DFT results

[r2SCAN] Sc2Se (Pnma), (100) surface, 3.6 Å film: nearest-neighbor distance averaged over all atoms = 2.683 angstrom, slab thickness between the outermost nuclei = 3.275 angstrom, minimum distance between any two atoms = 2.655 angstrom
[HSE06] Rb2NbO3F (I4mm), (100) surface, 4.0 Å film: nearest-neighbor distance averaged over all atoms = 2.160 angstrom, slab thickness between the outermost nuclei = 2.930 angstrom, minimum distance between any two atoms = 1.775 angstrom